{"formula": "In5PSb4", "sg": "R3m", "xc": "PBE+D3", "calculated E_gap [eV]": 0.00}